Computed values

| Compound | Space group | Functional | Remark | Magnetic moment [μB per atom] |
|---|---|---|---|---|
| Sb5Se5S2 | P-3m1 | r²SCAN+rVV10 | - | 0.0 |
| Sr6Y2Al4O15 | C2 | r²SCANh | - | 0.0 |
| ThHf2Fe9 | R-3m | r2SCAN meta-GGA | - | 1.5 |
| Sc2Mo | P4/nmm | r2SCAN meta-GGA | the magnetic order is undecided | 0.2 |
| SrRhAl4 | Pmma, orthorhombic | r²SCAN+rVV10 | - | 0.0 |
| AgAlSnS4 | Imma, orthorhombic | r²SCANh | - | 0.0 |
| hR3-CaSi2 | - | optB86b-vdW | - | 0.0 |
| ZrNb2C2 | R-3m, rhombohedral | r2SCAN meta-GGA | - | 0.0 |